Simulation summary

ωB97M-V/SMD//B3LYP-D4 run on Si(CH3)3–OSiH3 + NH2O⁻(aq) (Si–O cleavage, low-k SiCOH cluster model), 3 further explicit waters, etchant at 1 mol/L, associative path (remark: this method missed its lab check) finished: ΔG of the reactant complex vs. separated reactants (25 °C) = 31.4 kJ mol⁻¹, free energy of the Si–O bond-forming transition state TS1 relative to the isolated reactants at 25 °C = 45.6 kJ mol⁻¹, free energy of the adduct intermediate relative to the isolated reactants at 25 °C = 38.7 kJ mol⁻¹, ΔG of TS2 vs. separated reactants (Si–O cleavage, 25 °C) = 53.9 kJ mol⁻¹, Gibbs free energy change from the separated reactants to the product complex at 25 °C = 6.9 kJ mol⁻¹
HSE06 ΔSCF on r²SCAN+rVV10 geometries run on pristine GaN (10-10) facet, Si atom (in C4H12NSi; bonded to 2 C and N, and to N of the surface) of reacted SiMe3(NMe2) (split into C4H12NSi (on Ga and N) and CH3 (on Ga)), coverage 1.01 per nm² (remark: not checked against measurements; other products may be lower) finished: chemical shift of the silicon 2p3/2 binding energy relative to Si with one N and 3 C neighbours in N,N-dimethyltrimethylsilylamine vapour = 0.52 eV